Calculated properties

formula, symmetry, system, method, mean atomic volume [Å3/atom]
NaTlO, R-3m, -, r2SCAN+D3(BJ), 18.3
rhombohedral CaHfSb₂, "R3m, rhombohedral", -, HSE06, 28.4
Rb3YCl6, R-3, -, r2SCAN, 35.5
BaPtZn2Ga, I4mm, -, HSE06, 22.0
triclinic SbI₃Br₂Cl₆, "P1̄, triclinic", at 6 GPa, HSE06+D3(BJ), 24.6
monoclinic Cs₃RbLi₂P₂, "Pm, monoclinic", -, r2SCAN, 34.6
orthorhombic Hf₂Zr₂CN₃, "Pmmm, orthorhombic", -, OFR2, 11.9
orthorhombic PbHgS₂, "Amm2, orthorhombic", -, SCAN+rVV10, 24.3